MoCo2Al (Fm-3m)
functional: PET-OMat-S (machine-learned potential)
G_Hill: 43.91 GPa
Young's modulus (Voigt–Reuss–Hill average): 121.8 GPa
c11: 189.8 GPa
c12: 173.0 GPa
c44: 109.3 GPa
Voigt-Reuss-Hill Poisson ratio ν_VRH: 0.386

Ca2RuH6 (Fm-3m)
functional: DFT-r2SCAN
G_Hill: 44.99 GPa
Young's modulus (Voigt–Reuss–Hill average): 108.5 GPa
c11: 132.1 GPa
c12: 26.37 GPa
c44: 40.40 GPa
Voigt-Reuss-Hill Poisson ratio ν_VRH: 0.206

MnIr3 (P63/mmc)
functional: SevenNet-0 (machine-learned potential)
remark: not the ground state
G_Hill: 63.97 GPa
Young's modulus (Voigt–Reuss–Hill average): 176.3 GPa
c11: 337.2 GPa
c12: 204.1 GPa
c13: 177.9 GPa
c33: 367.4 GPa

Ni3Cu2Al3 (P-1)
functional: PET-OMat-S (machine-learned potential)
G_Hill: 55.19 GPa
Young's modulus (Voigt–Reuss–Hill average): 147.3 GPa
Voigt-Reuss-Hill Poisson ratio ν_VRH: 0.335
longitudinal sound velocity v_l (polycrystalline): 5.814 km/s
shear sound speed (polycrystalline): 2.897 km/s
Debye temperature from elastic constants: 421.2 K

Zr2NbCo4Ge4 (Imm2)
functional: SevenNet-0 (machine-learned potential)
G_Hill: 43.96 GPa
Young's modulus (Voigt–Reuss–Hill average): 120.4 GPa
highest Γ-point phonon frequency of the simulation cell: 267.9 cm^-1
E_mix (ref. Nb3Co4Ge4 and Zr3Co4Ge4, both Immm): -11.29 meV per atom
Voigt-Reuss-Hill Poisson ratio ν_VRH: 0.370
longitudinal sound velocity v_l (polycrystalline): 5.121 km/s

Al4As8GaIn3 (Pm, #6)
functional: PET-MAD-S 1.6 (machine-learned potential)
G_Hill: 33.87 GPa
Young's modulus (Voigt–Reuss–Hill average): 86.06 GPa
Voigt-Reuss-Hill Poisson ratio ν_VRH: 0.271
calculated Vickers hardness (empirical relation): 5.114 GPa

A15 PdV3 (Pm-3n, #223)
functional: SevenNet-l3i5 (machine-learned potential)
G_Hill: 43.00 GPa
Young's modulus (Voigt–Reuss–Hill average): 119.9 GPa
c11: 252.0 GPa
c12: 156.2 GPa
c44: 40.03 GPa
Voigt-Reuss-Hill Poisson ratio ν_VRH: 0.394

delafossite AgInO2 (R-3m)
functional: DFT-PBEsol
G_Hill: 31.71 GPa
Young's modulus (Voigt–Reuss–Hill average): 87.67 GPa
c11: 171.4 GPa
c12: 73.23 GPa
c13: 90.41 GPa
c33: 317.5 GPa